## Ga3Ge (Fm-3m)
DFT-r2SCAN results
net transport spin polarization along the majority-spin direction: 0.00 %
lowest Drude plasma frequency in any crystal direction: 11.92 eV
ħω_p (largest principal component): 11.92 eV
ρλ: 5.7 10⁻¹⁶ Ω m²
best-axis resistivity scaling figure of merit ρ_0 × λ: 5.7 10⁻¹⁶ Ω m²
resistivity times electron mean free path along the axis where the product is largest: 5.7 10⁻¹⁶ Ω m²

## AlB2-type MgB2
r²SCAN+rVV10 results
net transport spin polarization along the majority-spin direction: 0.00 %
root-mean-square band velocity at E_F: 9.25 10⁵ m/s
lowest Drude plasma frequency in any crystal direction: 6.79 eV
ρλ: 9.2 10⁻¹⁶ Ω m²
best-axis resistivity scaling figure of merit ρ_0 × λ: 8.5 10⁻¹⁶ Ω m²
resistivity times electron mean free path along the axis where the product is largest: 11.0 10⁻¹⁶ Ω m²

## GaTa4Te4Se4 (F-43m)
r²SCAN+rVV10 results
net transport spin polarization along the majority-spin direction: 15 %
root-mean-square band velocity at E_F: 0.81 10⁵ m/s
lowest Drude plasma frequency in any crystal direction: 0.63 eV
ρλ: 116.9 10⁻¹⁶ Ω m²
best-axis resistivity scaling figure of merit ρ_0 × λ: 116.9 10⁻¹⁶ Ω m²
resistivity times electron mean free path along the axis where the product is largest: 116.9 10⁻¹⁶ Ω m²

## Y3HfN4 (Pm-3m)
DFT-r2SCAN results
net transport spin polarization along the majority-spin direction: 0.00 %
lowest Drude plasma frequency in any crystal direction: 4.69 eV
ħω_p (largest principal component): 4.69 eV
ρλ: 20.6 10⁻¹⁶ Ω m²
best-axis resistivity scaling figure of merit ρ_0 × λ: 20.6 10⁻¹⁶ Ω m²
resistivity times electron mean free path along the axis where the product is largest: 20.6 10⁻¹⁶ Ω m²